Calculated properties

Crystal; System; Method; Remark; ¹⁷O isotropic hyperfine coupling constant [MHz]; Smallest-magnitude principal value of the ¹⁷O hyperfine tensor [MHz]; ¹⁷O hyperfine tensor eigenvalue of second-largest magnitude [MHz]; Largest-magnitude principal value of the ¹⁷O hyperfine tensor [MHz]
amorphous In-Ga-Zn oxide (In:Ga:Zn = 1:1:4); "O atom (neighbours Zn at 1.97 Å (which has 5 O), Zn at 1.97 Å (4 O), Zn at 2.00 Å (4 O); H at 2.26 Å; 2.26 Å from the defect) with the most spin in its sphere at interstitial H (charge 0; as H on metal; nearest metals Zn at 1.8 Å, Zn at 1.9 Å, Zn at 2.9 Å, Zn at 2.9 Å and Ga at 3.2 Å)"; r2SCAN; "a learned potential made the glass; this form is never the stable one in HSE06"; -66.0; -21.0; -21.0; -156